Computed values

Calculations on AgF (P6$_{3}$/mmc) with r2SCAN meta-GGA yield a G of 12 GPa and a Young's modulus E of 34 GPa.
With DD-r²SCANH with spin-orbit coupling, we obtain for Li$_{3}$Ag$_{4}$CuCd$_{4}$In$_{8}$S$_{20}$ (I-4) a calculated energy band gap of 1.17 eV.
With r2SCAN meta-GGA, we obtain for Mg$_{6}$Pt$_{5}$Zn (P2/m) a magnetic moment of 0.00 μ_B/atom.
Calculations on the $\mathrm{C_{N}}$ defect in InAl$_{2}$N$_{3}$ (Cmc2$_{1}$) with the study of a defect (r²SCAN+rVV10, along one configuration coordinate) yield an acceptor emission bandwidth at RT of 0.48 eV and a HR factor of the defect of 8.6.
Calculations on Sc3Al2N2 (I4/mmm) with r2SCAN meta-GGA (remark: the magnetic order is undecided) yield a largest site-resolved magnetic moment of 0.37 Bohr magnetons, a magnetization of 0.00 T, a magnitude of the spin polarisation P at the Fermi energy of 0.00 % and a ferromagnetic stabilization energy relative to the lowest competing magnetic order of -1 meV per magnetic atom.
Calculations on MoBe$_{2}$ (Fd-3m) with DFT (PBEsol) yield a ρ$_{0λ}$ of 23.7 10⁻¹⁶ Ω m², a ρλ along the best axis of 23.7 10⁻¹⁶ Ω m², a highest ρλ among the transport axes of 23.7 10⁻¹⁶ Ω m² and a transport spin polarisation P$_{t}$ (negative for minority spin) of 0.00 %.
Calculations on the (10-2) face of HgNb$_{7}$S$_{16}$ (P2/c) with r²SCAN+rVV10 yield a surface energy γ of 0.33 J m-2.
With r2SCAN meta-GGA, we obtain for Rb$_{2}$Mg$_{7}$Mo$_{12}$O$_{32}$ (P-3m1) a bulk modulus K of 135 GPa.
Calculations on Cu2CdO4 (I41/a) with r2SCAN meta-GGA yield a mass per unit volume of 6.76 g/cm³, a formation energy ΔE$_{cp}$ relative to the most competing phases of -65 meV/atom and a cohesive energy E$_{c}$ of 3.76 eV/atom.
Calculations on the (201) surface of Ti3Si2 (P4/mbm) with r2SCAN meta-GGA yield a surface energy γ of 2.16 J m-2.
With r²SCAN+rVV10, we obtain for RbIn$_{2}$Te$_{4}$ (P-1) a G of 5 GPa and a Young's modulus E of 13 GPa.
Calculations on Sr2ZrSnSi2O10 (P-1) with r2SCAN meta-GGA (remark: without LO-TO splitting) yield a highest optical phonon frequency at Γ of 952 cm⁻¹.
With r²SCAN+rVV10, we obtain for CsTh$_{2}$As$_{2}$P (P-3m1) a calculated energy band gap of 0.87 eV.
Calculations on the (170) face of WGaB (Cmcm) with r2SCAN meta-GGA yield a surface energy γ of 1.68 J m-2.
Calculations on Hf$_{5}$Zr$_{2}$N$_{2}$ (C2/m) with r2SCAN meta-GGA yield a magnetic moment of 0.00 μ_B/atom.
With r2SCAN meta-GGA, we obtain for Mg$_{3}$Pd (P6$_{3}$/mmc) a bulk modulus K of 63 GPa.